Simulation summary

With LDA, we obtain for ZrWV2 (Fm-3m) a density of states N(E) averaged over approximately EF ± 0.2 eV of 1.608 states/eV per atom and an average Fermi velocity of 3.987 10⁵ m/s.